DFT results

compound, space group, system, functional, remark, result
"Cl⁻ formation from gaseous ZrCl₃(OAc) by electron-induced ion-pair dissociation, leaving ZrCl₂(OAc)⁺", -, -, PBE0-D3(BJ)//ωB97X-D3(BJ), not checked against measurements, thermochemical threshold energy at 0 K 7.84 eV
single Cu adatom at a close-packed step on Cu(100) with Ni in every other edge site, -, -, transition-state theory on PBEsol with r2SCAN+rVV10's prefactor, the same calculation in r2SCAN+rVV10 missed its lab check on barriers; the added element's arrangement is assumed, rate per path of hopping on the terrace (25 °C) 77 s⁻¹; rate per path of hopping on the terrace (100 °C) 11000 s⁻¹; rate per path of hopping on the terrace (250 °C) 3e+06 s⁻¹; rate per path of hopping on the terrace (400 °C) 6.9e+07 s⁻¹
amorphous SiO2 with 4.1 OH per nm², -, "reaction O-H* + O-SiHCl2* → (O)2SiHCl* + HCl (later ligand exchange; following O-H* + SiHCl3 → O-SiHCl2* + HCl; the grafted Si is bonded to one O of the surface), 1.45 nm² cell", ωB97M-V//r2SCAN+rVV10, not checked against measurements; one patch of a glass that a learned potential made, "reaction energy (to the separated products) 0.26 eV; reaction energy (to the adsorbed products, before desorption) -0.07 eV; desorption energy of the gaseous product 0.34 eV"
a-InGaZnO₄ obtained at a quenching rate of 3 K ps⁻¹, -, "O atom (bonded to 1 In, 1 Ga and 1 Zn at 1.80 to 2.09 Å), defect-free quenched configuration #2", r²SCAN, such values missed their lab check; a learned potential made the glass, quadrupole coupling C_Q of ¹⁷O 4.40 MHz; field-gradient asymmetry η 0.32
the reaction IrF2* + H* → IrF* + HF* on Ir(211) precovered with 3.7 N per nm², -, 1.09 nm² cell, harmonic transition-state theory on r2SCAN+rVV10//rev-vdW-DF2, the same calculation in rev-vdW-DF2 missed its lab check on clean surfaces' barriers; an adsorbed state may be short-lived, "log10 of the forward rate constant in s⁻¹ (200 °C, per site at unit coverages) 9.0; log10 of the forward rate constant in s⁻¹ (300 °C, per site at unit coverages) 9.7; log10 of the forward rate constant in s⁻¹ (400 °C, per site at unit coverages) 10.2"
o-hafnium oxide, "Pca2₁, No. 29", Bᵢ, r2SCAN with HSE06 band edges, a lower state may be missing; such peaks were too low in GaN, emission peak if radiative (hole capture at charge +1) 2.28 eV
TiSi₂ (titanium disilicide), "Fddd, No. 70", "cleavage fracture on (010) planes, C54 phase, b < a < c, cleaved at the 1.20 Å interlayer spacing, both surfaces terminated by Ti and Si", r²SCAN, -, traction (at a rigid opening of 0.15 Å) 16.0 GPa; traction (at a rigid opening of 0.3 Å) 25.8 GPa; traction (at a rigid opening of 0.45 Å) 30.9 GPa; traction (at a rigid opening of 0.6 Å) 32.7 GPa; traction (at a rigid opening of 0.8 Å) 31.5 GPa; traction (at a rigid opening of 1.05 Å) 26.0 GPa
antimony-doped wurtzite GaN (8.33% of cation sites), -, "cell and ions relaxed to zero stress, single Ga₄₄Sb₄N₄₈ SQS cell", r2SCAN+rVV10, not checked against measurements, electromechanical coupling kt² 0.1 %
hydrogenated amorphous silicon carbonitride (SiCN:H) with 39% H (modelled as Si36N22C28H54), -, "reaction Si-C + HF → Si-F + H-C of one molecule with one Si-C bond, lowest found in a search over such bonds", rev-vdW-DF2 on r2SCAN+rVV10 geometries, "barely checked against measurements; the glass is a bond-switching model; probably about 0.2 eV too low, to judge by coupled cluster on molecules", transition-state energy (relative to the free gas and the empty glass) 0.23 eV
short-circuited TiN(111)/Al₀.₆₇Sc₀.₃₃N(0001)/TiN(111) capacitor with a wurtzite film and N-terminated electrodes, -, "film thickness 8 cation planes, less abundant cation ordered in zigzag chains, rock-salt-structured TiN strained in-plane to match the film, atomically sharp interfaces, single-domain state", TASK on r2SCAN+rVV10 geometries, the same calculation in HSE06 missed its lab check; the electrode is strained by up to 5.6%, electron barrier (interface that the polarization points away from) 3.01 eV; electron barrier (interface that the polarization points toward) 3.09 eV; hole barrier (interface that the polarization points away from) 0.91 eV; hole barrier (interface that the polarization points toward) 0.83 eV
gaseous GeMe3(OCH2CF3), -, "name: trimethyl(2,2,2-trifluoroethoxy)germane", r2SCAN-D4//ωB97X-D3(BJ), not checked against measurements, vertical ionization energy 9.26 eV; adiabatic ionization energy 8.92 eV
Si-terminated fluorite CoSi2(111) / about 5 Å of melt-quenched TaN / Si-terminated fluorite CoSi2(111) junction, -, "lowest-energy sample out of 3 small ones, listed bottom-up, close-packed directions aligned, the two leads aligned", r2SCAN + Landauer transport, this method missed its lab check on sharp joins of pure metals; a learned potential made the glass; the film has reacted with the leads, specific resistance 3.87 fΩ m²; mean electron reflection probability 76.1 %; Landauer conductance per area 0.1967 ×10¹⁵ S/m²